| formula | symmetry | theory | effective mass of electrons [m₀] |
|---|---|---|---|
| SrCa7Mn5Ti3O22 | P1 | r²SCAN+U | 0.95 |
| Rb2NaTiBr6 | C2/m | r²SCAN+U+rVV10 | 4.20 |
| Li6Gd2UN6 | P-31m | r²SCAN | 3.40 |
| Cs2KDyCl6 | Fm-3m | r²SCAN+rVV10 | 1.40 |
| C11H12N4O | C2/c | r²SCAN+rVV10 | 5.90 |
| Na2BiPuO6 | R3 | r²SCAN | 6.00 |
| KCaHF2 | P4/mmm | r²SCAN | 0.88 |
| strontium tin oxide | P21/m | r²SCAN | 0.43 |